DFT results

At the PET-MAD-S 1.6 (machine-learned potential) level, CuGa₂Te₄ [P4̄2m] (remark: without LO-TO splitting) shows a top zone-centre optical mode of 223 cm-1.
At the GGA-PBEsol level, GaAlPAs [Pmm2] (biaxial ε∥ = +0.75%, (100) plane) (remark: without LO-TO splitting) shows a top zone-centre optical mode of 414 cm-1.
At the r²SCAN level, HfZrAg₈ [C2/m] shows a bulk elastic modulus of 110 GPa.
According to GGA-PBEsol, V6Cr5Ga [Immm] has an average volume per atom of 12.2 Å^3/atom.
At the evGW@r²SCAN level, Al₆S₂OSe₆ [Imm2] shows a calculated band gap of 4.85 eV.
At the r²SCAN level, Pb2SnZnSe4 [Pm] shows an average nearest-neighbor distance at the 4-coordinate Sn site of 2.897 angstrom.
According to GGA-PBEsol, NaAg₃HfS₄ [P4̄3m] has a bulk elastic modulus of 39 GPa.
According to GGA-PBEsol, Ga₆O [R3̄m] has a lowest Γ-point phonon frequency excluding acoustic modes (imaginary reported as negative) of 48.32 cm-1.
At the r²SCAN level, Sr₄Ir₄Ga₂SiGe [I4mm] (uniaxially strained by +2.4% along [100], zero transverse strain) shows an avg. NN distance rNN of 2.704 angstrom, a shortest bond length from Si to its first coordination sphere of 2.404 angstrom and a longest Si–neighbour distance in the first coordination sphere of 2.404 angstrom.
At the r²SCAN level, Nb₃MoC₂N₂ [P3m1] shows an E_f of -0.82 eV/atom.
According to MS-B86bl, MgPbBi₂ [P4/mmm] has an E_f of -0.05 eV/atom.
At the PET-OMat-S (machine-learned potential) level, Mn₄PdPtNi₄ [P4/m] (remark: without LO-TO splitting) shows a top zone-centre optical mode of 267 cm-1.